First-principles data

When a neutral oxygen vacancy (VO) (site 3 of 4) in Sn6GeO8 [P6_3mc, #186] (pure-element reservoirs, 30-atom supercell) is calculated with HSE06, the formation energy is 3.64 eV.

We ran PET-OMat-S (machine-learned potential) on a neutral nickel vacancy (VNi) (site 3 of 3) in PtNi3 [I4/mmm, #139] (Ni-rich limit, 32-atom supercell) and found that its formation energy is 1.32 eV.

When a neutral palladium vacancy (VPd) in SrPd2Zn [C2/m, #12] (pure-element reservoirs, 36-atom supercell) is calculated with PET-OMat-S (machine-learned potential), the formation energy is 1.76 eV.

We ran HSE06 on a neutral antimony vacancy (VSb) (site 1 of 2) in In2AsSb [P1, #1] (pure-element reservoirs, 32-atom supercell) (remark: doubtful: it includes the strain energy of another functional's geometry) and found that its formation energy is 2.70 eV.

When a neutral aluminum vacancy (VAl) in Ga2AlSb3 [P6_3mc, #186] (pure-element reservoirs, 36-atom supercell) is calculated with PBEsol (remark: doubtful), the formation energy is 1.99 eV.

We ran SevenNet-l3i5 (machine-learned potential) on a neutral strontium vacancy (VSr) in SrInGeH [P3m1, #156] (pure-element reservoirs, 36-atom supercell) and found that its formation energy is 2.54 eV.

When a neutral thallium antisite on the sodium site (TlNa) (site 2 of 2) in Na2TlBiI6 [R3, #146] (pure-element reservoirs, 30-atom supercell) is calculated with r2SCAN, the formation energy is 1.48 eV.

We ran LDA on a neutral iridium antisite on the silicon site (IrSi) (next to 3 Ir) in Ca3Ir2Si4 [C2/m, #12] (pure-element reservoirs, 27-atom supercell) (remark: doubtful: it includes the strain energy of another functional's geometry) and found that its formation energy is 2.22 eV.

When a neutral zirconium vacancy (VZr) in Li2MnZrSe4 [P2/m, #10] (pure-element reservoirs, 32-atom supercell) is calculated with PBEsol (remark: not the ground state), the formation energy is 4.11 eV.

When a neutral zinc vacancy (VZn) (site 2 of 2) in Rb2Zn3O4 [C2/c, #15] (pure-element reservoirs, 36-atom supercell) is calculated with LDA (remark: doubtful: it includes the strain energy of another functional's geometry), the formation energy is 5.07 eV.

We ran PBEsol on a neutral lithium vacancy (VLi) (next to 4 Li and 4 Sb) in Li2PdSb [F-43m, #216] (pure-element reservoirs, 32-atom supercell) and found that its formation energy is 0.97 eV.

We ran optB88-vdW on a neutral hafnium vacancy (VHf) (13-fold site) in Hf6IrSb2 [P31m, #157] (pure-element reservoirs, 27-atom supercell) (remark: doubtful: it includes the strain energy of another functional's geometry) and found that its formation energy is 2.15 eV.